DFT results

Crystal & System & Method & Remark & Vertical distance from cation layer 1 to cation layer 2, counted from the surface and averaged over the upper and lower faces [Å] & Vertical distance from cation layer 2 to cation layer 3, counted from the surface and averaged over the upper and lower faces [Å] & Vertical distance from cation layer 3 to cation layer 4, counted from the surface and averaged over the upper and lower faces [Å] \\
\hline
freestanding ZrO2 membrane with (001) faces and 6 cation layers, derived from the monoclinic P21/c polymorph & after adsorption of 2 NH3 per 27 Å² on each of the two surfaces & r2SCAN+rVV10 & not checked against measurements & 2.629 & 2.612 & 2.615 \\